First-principles data

Within B2GP-PLYP-D3(BJ)//ωB97X-D3(BJ), the gas-phase dissociative ionization e⁻ + GeH3(iPr) → GeH2(iPr)⁺ + H + 2 e⁻ (remark: not checked against measurements) is found to have a thermochemical reaction threshold ΔE(0 K) of 10.57 eV.